Simulation summary

compound & space group & system & functional & remark & result \\
\hline
Re2Co2Pd2GaAl & P-4m2 & - & PBEsol & without LO-TO splitting & highest zone-center phonon frequency 329 cm-1 \\
orthorhombic HgCr2N & Pmmn, No. 59 & constrained to the Cr2AuN lattice & PBEsol & doubtful & density of states within about 0.2 eV of the Fermi level 0.651 states/eV per atom; spin polarisation near the Fermi level -1.51 %; largest spin moment on one atom 0.920 μB \\